Simulation summary

## baddeleyite-type HfO2, pair made of interstitial H and Nb on the Hf site, charge +1, spin 1/2, about C1 symmetry, nucleus: Hf with 7 O at 2.04 to 2.24 Å, 3.52 Å from the atom with the most spin
PBEsol on HSE06 geometries results
remark: hardly checked against measurements for such a metal; the isotropic part lacks core polarization
¹⁷⁷Hf isotropic hyperfine parameter a_iso: 12.7 MHz
¹⁷⁷Hf anisotropic hyperfine parameter b (A∥ = a + 2b): 0.48 MHz